Computed values

1. ClNiO3Sr2 (space group No. 129), (100) surface plane, 7.6 Å thick: r²SCAN electron affinity 4.81 eV
2. AsF6HK2 (space group No. 1), neutral point defect Va_F (site 4 of 6), 30-atom host supercell: HSE06 mean outward shift of the defect site's first shell of neighbours -0.548 Å, largest shift of a host atom 1.012 Å
3. ordered HfS0.5Se1.5 (space group No. 10), 2D slab, 2-layer: r2SCAN+D3(BJ) ionization energy 5.99 eV
4. ordered GaP0.6As0.4 (space group No. 44): HSE06 energy of formation -0.49 eV/atom